Computed values

## amorphous SiO$_2$ (4.1 OH/nm²), etch step (*O)2SiF(OH) + HF(g) + NH3(g) → (*O)SiF2(OH) + *OH + NH3(g) (HF breaking the Si-O back bond, with NH3 as the proton's relay), at a site where one Si atom starts bonded to F at 1.59, O at 1.59, O at 1.61, O at 1.63 Å, 1.45 nm² cell
rev-vdW-DF2//r2SCAN+rVV10 results
remark: not checked against measurements; one patch of a glass that a learned potential made; one site of one small amorphous model; the reference surface relaxed to a lower form; the surface is metastable, as it has a lower form
co-adsorption energy of both molecules before reaction (negative if bound): -1.52 eV
overall reaction energy, separated reactants to separated products: -0.28 eV
E$_{rxn}$ at the best site found, isolated reactants to isolated products: -0.68 eV
energy of reaction from the isolated reactants to the adsorbed products, without desorption: -1.04 eV

## Si(100) 2×1 with both atoms of every dimer bearing one H, etch step (*Si)2SiF2 + HF(g) + NH3(g) → (*Si)SiF3 + *SiH + NH3(g) (HF breaking the Si-Si back bond, with NH3 as the proton's relay; once the site has reacted with 1 HF), 1.18 nm² cell
RPBE//r2SCAN+rVV10 results
remark: not checked against measurements
co-adsorption energy of both molecules before reaction (negative if bound): -0.29 eV
overall reaction energy, separated reactants to separated products: -0.74 eV
energy of reaction from the isolated reactants to the adsorbed products, without desorption: -0.64 eV
product desorption energy: -0.09 eV